HSE06 ΔSCF on r2SCAN geometries gives a Ga atom (neighbours O at 1.86, 1.91, 1.93, 1.95 and 2.17 Å; nearest metal Ga at 2.76 Å) in amorphous InGaZnO4 (defect-free, melt-quenched sample 8) (remark: not checked against measurements; a learned potential made the glass) an EB(Ga 2p) − ⟨EB(Ga 2p, defect-free film)⟩ of 0.26 eV.